Computed values

Within GGA-PBE, Sn2SiGeO8 (Immm) is found to have a CBM effective mass of 0.21 m₀.
The (100) surface plane of MnP (manganese phosphide) (Pnma) (thickness t = 10.3 Å) was studied in r²SCAN (remark: doubtful: it includes the strain energy of another functional's geometry), where its surface energy per unit area equals 2.25 J/m2.
Within GGA-PBE, Ga3PAsSb (Imm2) is found to have an enthalpy of formation of -0.27 eV/atom.
Within AM05, the (100) surface plane of CuNbO3 (C2/m) (thickness t = 10.2 Å) is found to have an ionization energy of 5.66 eV.
Ge-site Al (Al(Ge)) (next to 2 S and 1 Se) in a sheet of Ge2SSe (x_Al = 6.25%) was studied in GGA-PBEsol, where its computed widest DOS gap near the Fermi level E_F equals 0.357 eV and its computed E_LUMO − E_HOMO equals 0.000 eV.
The (110) surface plane of GaP (gallium phosphide) (thickness t = 7.8 Å) was studied in HSE, where its computed VBM–CBM gap equals 1.98 eV. Measurements on bulk GaP (zinc blende, F-43m) find a band gap of 2.26 eV (indirect).
Within r²SCAN, Se substituting for I in a sheet of In2SbI (11.1% Se) is found to have a computed widest DOS gap near the Fermi level E_F of 0.817 eV and a computed E_LUMO − E_HOMO of 0.000 eV.
A neutral Ca vacancy in CaAg (Cmcm) (24-atom cell) was studied in r²SCAN+D3(BJ), where its density of states within about 0.4 eV of the Fermi energy equals 0.497 states/eV per atom.
Within PBE+D3(BJ), Sb4As3Br3 (P-1) is found to have an a-axis lattice constant of 4.036 Å, a lattice constant b of 7.314 Å and a c lattice constant of 9.648 Å.
Br substituting for Te (site 3 of 5) in Sb4STe5 (P1) (1 in 15) was studied in r²SCAN+D4 (remark: doubtful: it includes the strain energy of another functional's geometry), where its energy of substitution equals -0.20 eV.
zinc-blende BeS (F-43m) was studied in GGA-PBEsol, where its average volume per atom equals 14.2 A^3/atom.
N-site C (C(N)) (next to 6 Ti) in HfTi3N4 (P4/mmm) (x_C = 12.5%) was studied in GGA-PBE, where its a-axis lattice constant equals 3.082 Å, its c lattice constant equals 8.695 Å, its ⟨d⟩ from the doped site to its 6 NNs equals 2.134 Å and its per-atom volume change ΔV/V_0 equals 0.868 %.